C2H4Ba2F2O6S2 (P21/c) by HSE06 => computed minimum direct band gap 7.91 eV, computed E_gap with SO coupling 7.83 eV
RbK2PaS4 (P2/m) by HSE06 => computed minimum direct band gap 2.95 eV, computed E_gap with SO coupling 2.52 eV, computed spin-orbit-corrected direct band-gap energy 2.74 eV
Na2ZnSiTe4 (I-42m) by HSE06 => computed minimum direct band gap 1.17 eV, computed E_gap with SO coupling 1.04 eV, computed spin-orbit-corrected direct band-gap energy 1.17 eV
FrCuF3 (P4/mbm) by HSE06 => computed minimum direct band gap 4.94 eV, computed E_gap with SO coupling 4.93 eV
Li2Mn3TeO8 (C2/c) by HSE06 => computed minimum direct band gap 2.03 eV, computed E_gap with SO coupling 2.01 eV
CoPSe (P21/c) by HSE06 => computed minimum direct band gap 1.53 eV, computed E_gap with SO coupling 0.94 eV
KNaNbF6 (C2/c) by HSE06 => computed minimum direct band gap 2.34 eV
Rb3ScV2O8 (P-3m1) by r2SCAN => computed minimum direct band gap 3.66 eV
ZrVSi2O7 (C2) by HSE06 => computed minimum direct band gap 3.09 eV
PbReO4I (Pmn21) by HSE06 => computed minimum direct band gap 3.05 eV, computed E_gap with SO coupling 2.45 eV, computed spin-orbit-corrected direct band-gap energy 2.56 eV
MnSc2ZrS6 (R3) by HSE06 => computed minimum direct band gap 2.38 eV
skutterudite IrP3 by GW (G0W0@r2SCAN) => computed minimum direct band gap 1.05 eV, Z factor at the valence band edge 0.80, quasiparticle weight at the conduction band minimum 0.79, computed E_gap with SO coupling 0.78 eV, computed spin-orbit-corrected direct band-gap energy 1.10 eV
Ba2Ag2F7 (C2/m) by r2SCAN => computed minimum direct band gap 0.49 eV
LiAc4AuO8 (Cmmm) by HSE06 => computed minimum direct band gap 3.16 eV, computed E_gap with SO coupling 3.01 eV, computed spin-orbit-corrected direct band-gap energy 3.08 eV
RbAg3Cd4F12 (Im-3) by HSE06 => computed minimum direct band gap 3.04 eV, computed E_gap with SO coupling 3.00 eV
SrCa2F7 (Cm) by HSE06 => computed minimum direct band gap 2.87 eV